Calculations on Sb on Mo's site at the 1/2⟨111⟩ screw dislocation in cubic molybdenum [Im-3m] (b = 1/2⟨111⟩, ξ ∥ ⟨111⟩, defect repeated periodically every 8.1 Å along the line) with DFT-PBEsol yield a distance from Sb to its nearest atom (in the bulk) of 2.76 Å and a Löwdin charge of Sb (in the bulk) of 0.04 e.

With DFT-r2SCAN, we obtain for one Sb atom dissolved in the fluorosilicate dielectric (SiOF) with 7% F (in the +3 charge state, mean over the most stable site of each cell) (remark: this method missed its lab check; the glass is a bond-switching model) a distance from Sb to its nearest atom of 1.90 Å.